Computed values

1. single Ru_Co defect in the first atomic layer of CoSi2(110) (Co/Si termination): rev-vdW-DF2 (remark: this method missed its lab check on pure metals) substitution energy of Ru for Co relative to solid Ru and ferromagnetic bulk Co 0.03 eV, ΔE_seg (this site minus the equivalent site at 3.8 Å depth) -0.83 eV
2. InMe3 adsorbed on bare β-Si3N4(0001), non-dissociative adsorption, θ = 0.67 nm⁻²: r²SCAN+rVV10 (remark: partly dissociated, with a bond stretched by over 18%; the surface is metastable, as it has a lower form; at best metastable, as a reacted form is lower in r2SCAN+rVV10) net QTAIM charge of the adsorbate -0.02 e, VL shift upon adsorption -0.73 eV
3. amorphous InGaZnO4 of low density (4.75 g/cm³), O atom (bonded to 1 Ga and 2 Zn; 3.80 Å from the defect) at an O vacancy holding two H (charge +2; as one H on metal and a hydroxyl; the missing O was bonded to 2 In and 1 Ga; nearest metals Ga at 1.7 Å, In at 2.0 Å, In at 2.4 Å, Ga at 3.3 Å and Zn at 3.8 Å): HSE06 on r²SCAN geometries (remark: such values missed their lab check; a learned potential made the glass; the sign means little, as η is near 1) nuclear quadrupole coupling constant C_Q of ¹⁷O -3.95 MHz
4. amorphous HfO2 surface with an OH density of 6.7 nm⁻², reaction BuNH2 → C4H10N* + H* (by N-H scission; BuNH2 = butylamine), surface cell area 1.19 nm², p = 10 Pa: transition-state theory on r²SCAN+rVV10 (remark: this method missed its lab check on sticking probabilities; a lower path may exist; one patch of a glass that a learned potential made; the product can fall back, so it assumes a further step that takes 1 s; with estimated vibrations) log10(r_net / s⁻¹) per site at 150 °C, competing reactions neglected -12.2, log10(r_net / s⁻¹) per site at 250 °C, competing reactions neglected -10.6, log10(r_net / s⁻¹) per site at 350 °C, competing reactions neglected -11.1, log10(r_net / s⁻¹) per site at 450 °C, competing reactions neglected -11.6
5. H/Si(001)-(2×1), H-covered everywhere but the reaction site, reaction Ge2H6(g) → Ge2H5* + H* (dissociative adsorption) at the two atoms of one dimer (bare Si and bare Si), 2.36 nm² surface cell: transition-state theory on RPBE//r²SCAN+rVV10 (remark: r2SCAN+rVV10 missed its lab check on barriers) log10 r (r in s⁻¹ per free site), from the gas phase at 1 Torr and 400 °C -1.5, log10 r (r in s⁻¹ per free site), from the gas phase at 1 Torr and 600 °C -0.8, log10 r (r in s⁻¹ per free site), from the gas phase at 1 Torr and 800 °C -0.3, log10 r (r in s⁻¹ per free site), from the gas phase at 1 Torr and 1000 °C 0.1
6. P–Tc pair (neutral atoms, isolated), lowest state found, referenced to the free atoms: scalar-relativistic CCSD(T) (remark: not checked against measurements) E_int at R = 0.5 Å 1205.7 eV, E_int at R = 0.6 Å 691.5 eV, E_int at R = 0.7 Å 423.9 eV, E_int at R = 0.8 Å 267.8 eV, E_int at R = 0.9 Å 168.9 eV, E_int at R = 1 Å 104.5 eV
7. AgPt5Si [P4/mmm, tetragonal]: r²SCAN + Boltzmann transport (remark: this method missed its lab check) ρa(373 K), phonon-limited 16.0 μΩ cm, ρph along the c axis at 373 K 19.1 μΩ cm, ρph,avg at 373 K (average over directions) 16.9 μΩ cm
8. isolated Ru adatom on a pseudomorphic W monolayer on Mo(110): transition-state theory on r²SCAN+rVV10 (remark: not checked against measurements; the added element's arrangement is assumed) hop frequency per pathway in the easiest direction at 25 °C 0.0053 s⁻¹, hop frequency per pathway in the easiest direction at 100 °C 4.4 s⁻¹, hop frequency per pathway in the easiest direction at 250 °C 9400 s⁻¹, hop frequency per pathway in the easiest direction at 400 °C 660000 s⁻¹